Calculated properties

monoclinic InGaAl₂Sb₄ (Cm, monoclinic), +0.5% strain applied along the [001] axis; GGA-PBEsol; energy relative to the unstrained cell 0.136 meV/atom; uniaxial stress, positive in tension 0.378 GPa